First-principles data

C10H4Cl8N2Zn [P42nm] / r2SCAN+rVV10 / electron mass (in the ab plane): 11 m_e / electron mass (along c): 2.0 m_e